DFT results

RhNi₃(0001) surface (space group P6₃/mmc) (4.1 Å thick film) was studied in PBEsol, where its magnetic moment equals 0.81 μB/atom. DyAg₂In(110) surface (space group Fm3̄m) (4.9 Å thick film) was studied in r2SCAN, where its magnetic moment equals 1.17 μB/atom. AgMnSe₂ (space group P3̄m1) was studied in optB88-vdW, where its magnetic moment equals 1.00 μB/atom. NbFeP(010) surface (space group Pnma) (5.3 Å thick film) was studied in r2SCAN, where its magnetic moment equals 0.62 μB/atom.